DFT results

Q: What does DFT-r2SCAN give for monoclinic I2O5 (P21/c)?
A: The elastic constant (C11) is 60.9 GPa, the elastic constant (C12) is 20.8 GPa, the elastic constant (C13) is 14.4 GPa, the elastic constant (C22) is 45.5 GPa, the elastic constant (C23) is 10.5 GPa and the elastic constant (C33) is 36.7 GPa.